Simulation summary

Task: estimate the r²SCAN result for tetragonal Sr2IrAu3Ga4 (P-4m2).
Answer: Sr 4d PDOS at E_F (states/eV/Sr atom) 0.43, Ir 5d PDOS at E_F (states/eV/Ir atom) 0.83, Au 5d PDOS at E_F (states/eV/Au atom) 0.12, Ga 4s PDOS at E_F (states/eV/Ga atom) 0.042 and Ga 4p PDOS at E_F (states/eV/Ga atom) 0.47

Task: estimate the r²SCAN result for Zr6TiIn5 (P2/m).
Answer: In 5p electron count per atom (filled states) 2.3 and band center ε_5p − E_F of occupied In states -2.52 eV

Q: What does r²SCAN give for tetragonal Ba5ZnGa2 (I4/mcm)?
A: The formation energy from the elements is -0.28 eV per atom.

Q: What does r²SCAN+rVV10 give for triclinic C14H14CdN2O5 (P-1)?
A: The H–O nearest-neighbor distance is 0.98 angstrom, the H–C nearest-neighbor distance is 1.08 angstrom, the C–O nearest-neighbor distance is 1.25 angstrom, the N–C nearest-neighbor distance is 1.33 angstrom, the C–C nearest-neighbor distance is 1.39 angstrom and the Cd–O nearest-neighbor distance is 2.28 angstrom.

Q: What does r²SCAN+U shifted to the HSE06 gap give for AgCoF4 (Cmmm)?
A: The static refractive index n(0) is 1.93, the high-frequency dielectric constant ε_∞ is 3.73, the refractive index at 589 nm is 2.45, the static electronic birefringence is 0.644, the refractive-index anisotropy at 589 nm is 1.558 and the photon energy at which the direct absorption coefficient reaches 1 μm⁻¹ is 2.25 eV.

Q: What does r²SCAN+rVV10 give for La2YMgN (P4/mmm)?
A: The unscreened Drude plasma frequency ħω_p is 3.46 eV, the unscreened plasma energy (minimum over polarisation directions) is 3.13 eV, the ħω of the lowest plasmon is 10.94 eV, the −ε_1/ε_2 at 633 nm is 0.11, the solar absorptance of an opaque sample is 47 % and the light transmittance τ_v of a 10 nm layer is 30 %.

Task: estimate the r²SCAN result for Ta2RhAl3 (P63/mmc).
Answer: unscreened Drude plasma frequency ħω_p 3.31 eV, unscreened plasma energy (minimum over polarisation directions) 2.87 eV, solar absorptance of an opaque sample 44 %, light transmittance τ_v of a 10 nm layer 25 % and avg. Im ε_inter for λ from 800 to 2500 nm 36

Q: What does r²SCAN give for tetragonal Ca5Al2Bi (I4/mcm)?
A: The d ln M/d ln V is -0.30 and the bulk modulus B is 30.5 GPa.

Task: estimate the r²SCAN result for monoclinic EuCu(CO3)2 (C2/c).
Answer: C–O nearest-neighbor distance 1.27 angstrom, Cu–O nearest-neighbor distance 1.88 angstrom and Eu–O nearest-neighbor distance 2.50 angstrom

Task: estimate the r²SCAN+rVV10 shifted to the HSE06 gap result for orthorhombic BaSrOTe (Cmcm).
Answer: static refractive index n(0) 2.17, high-frequency dielectric constant ε_∞ 4.69, refractive index at 589 nm 2.28, static electronic birefringence 0.039, refractive-index anisotropy at 589 nm 0.058 and Abbe no. 13

Q: What does r²SCAN give for tetragonal ZrPd6Zn (P4/mmm)?
A: The worst-axis ρ_0λ is 17.9 ×10⁻¹⁶ Ω m².

Task: estimate the r²SCAN result for orthorhombic Pd3Ag5 (Cmmm).
Answer: density of states at the Fermi level 0.28 per eV per atom

Q: What does r²SCAN give for La3Mg2Zn9 (Immm)?
A: The CIE L* is 83, the a* value is 0.00, the b* (CIELAB color) is -1 and the CIE 1976 a,b chroma is 1.

Task: estimate the HSE result for Ac2SI2 (R-3m).
Answer: calculated SOC-corrected band gap 0.00 eV

Task: estimate the HSE result for Cs3LaNp2Se6 (C2/m).
Answer: calculated band gap E_g 1.63 eV

Task: estimate the r²SCAN+rVV10 shifted to the HSE06 gap result for monoclinic Tl3PaSn2S6 (C2/m).
Answer: calculated optical absorption onset relative to E_g 0.29 eV, photon energy at which the direct absorption coefficient reaches 10 μm⁻¹ 2.52 eV, direct optical absorption coefficient α at λ = 589 nm 1.2 per μm and limiting efficiency of a 0.5-micrometre-thick solar cell based on the direct absorption spectrum 18.8 %

Task: estimate the r²SCAN result for Pd2Cu (I4/mmm).
Answer: Pd 4d PDOS at E_F (states/eV/Pd atom) 1.08 and Cu 3d PDOS at E_F (states/eV/Cu atom) 0.50

Q: What does r²SCAN give for La2Fe2Al (Cmmm)?
A: The V_zz at the Al nucleus is -2.77 ×10²¹ V/m², the η_Q(Al) is 0.90, the absolute value of eQV_zz/h at the aluminum nucleus is 9.80 MHz and the highest zero-field quadrupole resonance frequency of the Al nuclei is 2.63 MHz.

Task: estimate the r²SCAN+rVV10 result for RbLaPo2 (R-3m).
Answer: average Rb Bader charge 0.77 e, average La Bader charge 1.70 e and average Po Bader charge -1.23 e

Task: estimate the r²SCAN result for TiMoIr6 (P4/mmm).
Answer: density of states at the Fermi level 0.32 per eV per atom

Task: estimate the r²SCAN+rVV10 result for monoclinic S (Cc).
Answer: density-of-states mass of conduction electrons 2.6 mₑ, N_c at room temperature 1.1e+20 cm^-3, gap to the next-higher conduction band 0.41 eV, effective mass of a hole (m*_h) 1.7 mₑ, hole DOS mass m_dh 2.9 mₑ and N_v at room temperature 1.3e+20 cm^-3

Q: What does r²SCAN give for Y2Pt4Al3Sn (P-4m2)?
A: The unscreened Drude plasma frequency ħω_p is 4.00 eV, the unscreened plasma energy (minimum over polarisation directions) is 2.13 eV, the ħω of the lowest plasmon is 15.63 eV, the −ε_1/ε_2 at 633 nm is 0.43, the solar absorptance of an opaque sample is 39 % and the light transmittance τ_v of a 10 nm layer is 37 %.

Q: What does r²SCAN give for MgCdS2 (Pna21)?
A: The energy spacing of the two uppermost valence bands is 0.00 eV.

Q: What does r²SCAN give for Mg2Ag4Ga5 (Immm)?
A: The optical absorption per unit volume of a small spherical particle in water between 400 and 700 nm is 9.2 μm²/μm³ and the optical absorption per unit volume of a small spherical particle in water between 700 and 1350 nm is 2.9 μm²/μm³.